DFT results

DFT-r2SCAN run on Ni8N (111) surface in No. 225, half a layer of N termination above 4 Ni finished: direction-averaged surface stress (tensile positive) = 3.2 N/m